Formula, Symmetry, Case, Theory, Phonon-induced electrical resistivity parallel to the basal plane at 300 K [uOhm cm], Phonon-limited resistivity along the c axis at 300 K [uOhm cm], Electron-phonon interaction constant lambda, Electron mean free path at 300 K [nm]
trigonal TaNbSi₃C₅, #156, at 3 GPa, r²SCAN, 123.5, 625.0, 1.478, 1.825